Compound, Symmetry, Functional, Volume [Å³ per atom]
TiWS₃Se, #156, DFT (LDA), 17.8